{"compound": "MoReS4", "space_group": "Cm", "system": "sheet, 2 layers", "method": "r²SCAN+D3(BJ)", "calculated band gap [eV]": 0.3}
{"compound": "(110) MnFeAl2 surface", "space_group": "No. 225", "system": "8.2 Å thick", "method": "DFT (LDA)", "remark": "doubtful: it includes the strain energy of another functional's geometry", "specific surface energy [J/m²]": 2.2}
{"compound": "(100) UPAs surface", "space_group": "No. 129", "system": "9.5 Å thick", "method": "DFT (PBEsol)", "average DOS within approximately ±0.2 eV of the Fermi level [states/eV per atom]": 1.633, "spin polarisation near the Fermi level [%]": 73.22, "largest single-site spin moment (m_max) [Bohr magnetons]": 1.759}
{"compound": "SrTa4O11", "space_group": "No. 182", "system": "Ir(Ta) center (site 2 of 2), site fraction 1/8", "method": "r²SCAN+rVV10", "net μ_spin per cell [Bohr magnetons]": 2, "largest single-site spin moment (m_max) [Bohr magnetons]": 0.932}